| Crystal | Symmetry | System | Functional | Remark | Result |
|---|---|---|---|---|---|
| hexagonal SrPd₂Al | P6₃/mmc | neutral Al-site vacancy, simulation box of 32 atoms | GGA-PBEsol | - | density of states within about 0.4 eV of the Fermi level 0.431 states/eV per atom |
| Sn2Ge5Si | Pmm2 | neutral Ge vacancy (site 3 of 5), 32-atom cell, from the pure elements | r²SCAN | doubtful | formation energy 2.4 eV |